Computed values

According to DFT-r2SCAN, a Sc4Ru2ZnGa(11-20) slab in No. 166 (6.9 Å film) has a mean density of states in a window of roughly ±0.2 eV centred on EF of 0.703 states/eV per atom.
According to DFT (LDA), Hf2ZnC in No. 166 has a mean density of states in a window of roughly ±0.2 eV centred on EF of 0.424 states/eV per atom and an average Fermi velocity of 4.213 10⁵ m/s.
According to HISS, a (001) slab of Ir2NiGe4 (about 11 Å thick (on the ordered crystal's own axes)) has a mean density of states in a window of roughly ±0.2 eV centred on EF of 0.334 states/eV per atom.
According to DFT-HSE06, La2Pt3NiIn2 in No. 156 has a mean density of states in a window of roughly ±0.2 eV centred on EF of 0.411 states/eV per atom.
According to DFT-r2SCAN, a Hf2NiSi2(100) slab in No. 127 (12.3 Å film) has a mean density of states in a window of roughly ±0.2 eV centred on EF of 0.384 states/eV per atom.
According to mBEEF, a (110) slab of Ti2MoAl (about 14 Å thick) has a mean density of states in a window of roughly ±0.2 eV centred on EF of 0.903 states/eV per atom.
According to optPBE-vdW, ScHfRhZn in P4mm has a mean density of states in a window of roughly ±0.2 eV centred on EF of 0.810 states/eV per atom and an average Fermi velocity of 3.165 10⁵ m/s.
According to DFT-r2SCAN, a MnCoAlB2(010) slab in No. 38 (8.7 Å film) has a mean density of states in a window of roughly ±0.2 eV centred on EF of 0.545 states/eV per atom.
According to HSE03, the (110) surface of HfAgZn in I4mm (10.8 Å film) has a mean density of states in a window of roughly ±0.2 eV centred on EF of 0.496 states/eV per atom.
At the DFT-r2SCAN level, a (100) slab of CaY2Zn2 (about 12 Å thick (on the ordered crystal's own axes), with Sc for the outermost Y) shows a mean density of states in a window of roughly ±0.2 eV centred on EF of 1.018 states/eV per atom.
According to BEEF-vdW, the (10-10) surface of layered LiMoO2 in R-3m (6.4 Å film) has a mean density of states in a window of roughly ±0.2 eV centred on EF of 0.392 states/eV per atom.
According to DFT-r2SCAN, the (100) surface of Mg5Sc3 in I4/mmm (10.0 Å film) has a mean density of states in a window of roughly ±0.2 eV centred on EF of 1.079 states/eV per atom.
According to r2SCAN+SOC, the (100) surface of TiPdAu in I4mm (8.3 Å film) has a mean density of states in a window of roughly ±0.2 eV centred on EF of 0.955 states/eV per atom.
At the DFT-HSE06 level, a V5Pt4Ni(101) slab in No. 123 (7.9 Å film) shows a mean density of states in a window of roughly ±0.2 eV centred on EF of 0.670 states/eV per atom.
According to DFT-PBEsol, a Hf2CrIn(110) slab in No. 123 (6.9 Å film) has a mean density of states in a window of roughly ±0.2 eV centred on EF of 1.157 states/eV per atom, a degree of spin polarisation around EF of -21.12 % and a largest atomic spin magnetic moment of 1.543 μB.
At the rev-vdW-DF2 level, a freestanding sheet of HfNbSnS6 in No. 149 (2 layers) shows a mean density of states in a window of roughly ±0.2 eV centred on EF of 0.245 states/eV per atom.
At the DFT (LDA) level, Zr5Ru4Cu in No. 123 shows a mean density of states in a window of roughly ±0.2 eV centred on EF of 0.496 states/eV per atom.
At the DFT-HSE06 level, SrAgZn2In in Imm2 shows a mean density of states in a window of roughly ±0.2 eV centred on EF of 0.445 states/eV per atom.
According to DFT-r2SCAN, a Ti2MoGe6(001) slab in No. 21 (6.7 Å film) has a mean density of states in a window of roughly ±0.2 eV centred on EF of 0.854 states/eV per atom.
According to DFT (LDA), the (001) surface of Co5Se8 in F-43m (4.8 Å film) has a mean density of states in a window of roughly ±0.2 eV centred on EF of 0.683 states/eV per atom.
At the DFT-r2SCAN level, an orthorhombic RuB2(110) slab (9.7 Å film) shows a mean density of states in a window of roughly ±0.2 eV centred on EF of 0.331 states/eV per atom.
According to r2SCAN+D3(BJ), a ScZr5N6(010) slab in No. 12 (4.8 Å film) has a mean density of states in a window of roughly ±0.2 eV centred on EF of 0.595 states/eV per atom.
At the DFT-PBEsol level, a K3Sb2(110) slab in No. 15 (12.9 Å film) shows a mean density of states in a window of roughly ±0.2 eV centred on EF of 0.686 states/eV per atom.
At the DFT-r2SCAN level, a Nb2Cu(101) slab in No. 140 (9.5 Å film) shows a mean density of states in a window of roughly ±0.2 eV centred on EF of 1.075 states/eV per atom.
According to DFT-PBEsol, a CaPd2GeSi(100) slab in No. 107 (8.4 Å film) has a mean density of states in a window of roughly ±0.2 eV centred on EF of 0.567 states/eV per atom.
According to DFT-r2SCAN, a W2Mo3(110) slab in No. 139 (6.7 Å film) has a mean density of states in a window of roughly ±0.2 eV centred on EF of 0.856 states/eV per atom.
According to DFT-r2SCAN, a Nb2Mo2CN3(110) slab in No. 10 (5.1 Å film) has a mean density of states in a window of roughly ±0.2 eV centred on EF of 0.639 states/eV per atom.
At the DFT-HSE06 level, a Sc4AgZn5(110) slab in No. 123 (6.9 Å film) shows a mean density of states in a window of roughly ±0.2 eV centred on EF of 0.635 states/eV per atom.
According to EV93, Ti2AlC in R3m has a mean density of states in a window of roughly ±0.2 eV centred on EF of 0.357 states/eV per atom and an average Fermi velocity of 4.120 10⁵ m/s.
According to TM, a Sc6GeS5(010) slab in No. 12 (16.5 Å film) has a mean density of states in a window of roughly ±0.2 eV centred on EF of 0.517 states/eV per atom.
According to DFT-PBEsol, a MgLa2Pt2Al3(010) slab in No. 8 (10.8 Å film) has a mean density of states in a window of roughly ±0.2 eV centred on EF of 0.650 states/eV per atom.
At the TM level, a L12 Pt3In(111) slab in No. 221 (9.2 Å film) shows a mean density of states in a window of roughly ±0.2 eV centred on EF of 0.911 states/eV per atom.